Within PBEsol, Zn2SeTe [R3m] (+1% uniaxial strain along [0001]) is found to have a volume per atom of 25.3 Å^3/atom.